First-principles data

Task: estimate the HSE06 result for Ag1 F1 Sr1 Te1 in P4/nmm.
Answer: calculated band gap 2.29 eV

Q: What does r²SCAN give for Co1 O5 Ru1 Sr1 in C2/c?
A: The formation energy is -1.74 eV per atom.

Q: What does AMSET, without screening, in r2SCAN with spin-orbit coupling give for Sr3Ga2As4 in C2/c (temperature: 600, carriers: holes, doping: 19)?
A: The mobility of holes at 600 K by AMSET is 28 cm²/(V s), the Seebeck coefficient with 10¹⁹ holes per cm³ at 600 K by AMSET is 268 μV/K and the peak power factor with holes at 600 K by AMSET is 3.9 μW/(cm K²).

Q: What does r2SCAN+D4 give for β-krypton(II) fluoride?
A: The magnetic moment is 0.00 μB per atom.